[r²SCAN] Sc6Al3GaN10 (Amm2): formation enthalpy = -1.63 eV atom⁻¹
[rev-vdW-DF2] HfSnS4 (P-3m1), neutral S-on-Sn antisite, 24-atom cell: mean radial displacement of the defect's first coordination shell (positive outward) = -0.087 angstrom, max. displacement of host atoms = 0.104 angstrom
[DFT-LDA] L10 CoPt (remark: doubtful: it includes the strain energy of another functional's geometry): formation enthalpy = -0.01 eV atom⁻¹
[MACE-MPA-0 (machine-learned potential)] MgZn5O6 (R3), v_O^{0} (site 4 of 4), 24-atom supercell, referenced to the pure elements: E_form = 4.31 eV
[GGA-PBEsol] RuCoPtNi(110) surface (P4mm), 3.7 Å slab: mean NN distance = 2.423 angstrom, separation of the film's two opposite outermost atomic planes = 1.964 angstrom, shortest interatomic contact = 2.400 angstrom
[PBE+D3(BJ)] Zn2SSe (P3m1), (11-20) surface, 5.9 Å film: conduction band minimum below the vacuum level = 3.35 eV
[MACE-MPA-0 (machine-learned potential)] ordered Ge0.25Si0.75 (P3m1), v_Si^{0} (site 6 of 12), 48-atom cell, Si-rich growth conditions: E_form = 2.69 eV
[GGA-PBEsol] ordered Sn0.5Si0.5 (R3m): N(E) within ~0.4 eV of EF = 0.195 states/eV per atom
[r²SCAN] Fe4B3 (C2/c) (remark: doubtful: it includes the strain energy of another functional's geometry): formation enthalpy = -0.22 eV atom⁻¹
[PET-OMat-S+D3(BJ) (machine-learned potential)] TiSnS4(110) surface (Imma), 5.0 Å slab: E_surf = 0.50 J m-2
[MS2] TiSe2 (titanium diselenide), 2D slab: WF = 5.35 eV
[GGA-PBEsol] full-Heusler CrCo2Al, Mn_Cr, 1 of 8 replaced: N(E) within ~0.4 eV of EF = 0.857 states/eV per atom, spin polarisation in the vicinity of the Fermi level = 85.51 %, total spin moment per cell = 25 μB, maximum spin magnetic moment on a single atom = 2.849 μB
[r²SCAN] B1 cadmium sulphide: theoretical max. energy gap near EF = 0.730 eV, theoretical energy of the lowest unoccupied state relative to the highest occupied state = 0.730 eV; vs experiment: CdS (P63mc): band gap = 2.42 eV (bulk)
[DFT-LDA] ordered GeS0.5Se0.5 (P2_1/m), 2D slab, 1L nanosheet: formation enthalpy = -0.19 eV atom⁻¹
[PBE+D3(BJ)] WSSe (R3m): CBM effective mass = 0.49 m₀
[r²SCAN] chalcopyrite silver indium sulfide (I-42d), Zn_Ag, 1 of 8 replaced: lattice parameter a = 5.848 angstrom, lattice parameter c = 11.47 angstrom, average nearest-neighbor distance at the 4-coordinate dopant site = 2.387 angstrom, ΔV/V (per-atom volumes) = -0.236 %